DFT results

Crystal & System & Functional & Ground-state q_Bader(Ga) [e] & Ga Bader charge variation ΔQ with respect to the perfect lattice [e] \\
\hline
α-GaN & arsenic incorporated on the nitrogen sublattice, charge 0, atom: Ga with 3 N at 1.94 Å and 1 As at 2.25 Å, 2.3 Å from the defect & r2SCAN & 1.41 & -0.20 \\